compound; symmetry; method; bulk modulus [GPa]
SrCa2In2As4; C2/m; PET-OMat-S (machine-learned potential); 34
Nb8Sn intermetallic; #69; SevenNet-l3i5 (machine-learned potential); 165
CdGa2GeAs4; #121; DFT (PBEsol); 64
FeCo3B2; Fmm2; DFT (PBEsol); 274
LaGa6Al intermetallic; #123; PET-MAD-S 1.6 (machine-learned potential); 73
La2PSe; #166; DFT (PBEsol); 78
ReRh2 intermetallic; #71; HISS; 369
silver copper silicide (AgCuSi); #187; DFT (PBEsol); 126
SrInZn2Ga intermetallic; #44; DFT (PBEsol); 56
Mn2Co2HfZrSi4; #21; PET-OMat-S (machine-learned potential); 174
TaRh5; Cmmm; MACE-MPA-0 (machine-learned potential); 272
AcAg2BSe4; #23; SevenNet-0 (machine-learned potential); 52
FeCo4Pd intermetallic; #10; PET-OMat-S (machine-learned potential); 120
TiVMoSnS8; #10; rVV10; 42
Zn3STe2; #156; Stillinger-Weber (force field); 83
Ta2PdRh3Al2 intermetallic; #107; DFT (PBEsol); 229
Hg2CdSTe2; #8; DFT (PBEsol); 46
In6TeS5; #8; PET-OMAD-S+D3(BJ) (machine-learned potential); 32
InBr2I; #12; rVV10; 15
NaRa2O6Br; #225; DFT (PBEsol); 85
strontium lanthanum copper phosphide (SrLaCu2P2); #164; PET-OMAD-S (machine-learned potential); 80
LiNbOsPb intermetallic; #216; MACE-MPA-0+D3(BJ) (machine-learned potential); 189
MgHg3SeTe3; #38; r2SCAN meta-GGA; 41
calcium magnesium sulfide (CaMg2S3); #164; MACE-MPA-0+D3(BJ) (machine-learned potential); 75